Calculations on a surface O atom (bonded to 4 Ga; 1.7 Å below the surface's top heavy atom; one of 4 alike) of bare β-Ga2O3(010) with r2SCAN on r2SCAN+rVV10 geometries (remark: the surface is metastable, as it has a lower form) yield a Bader effective charge of oxygen in the ground state of -1.30 e and a QTAIM charge of O in the presence of the core hole, including the hole's charge of -0.81 e. With r2SCAN on r2SCAN+rVV10 geometries, we obtain for a surface O atom (bonded to 2 Hf, and to Hf of the adsorbate; 0.7 Å below the adsorbate-free surface's top heavy atom) beside the adsorbed product of the step O-H* + O-Hf(C5H5)(NMe2)2* → (O)2Hf(C5H5)(NMe2)* + HNMe2 (earlier: HfCp(NMe2)3 binds at O-H and loses NMe2 as HNMe2) on OH-terminated m-HfO2(-111) (terminal OH: 2.3 nm⁻², bridging OH: 2.3 nm⁻²) (coverage 0.76 per nm²) (remark: the product may have lower forms) a Bader effective charge of oxygen in the ground state of -1.28 e and a QTAIM charge of O in the presence of the core hole, including the hole's charge of -0.78 e.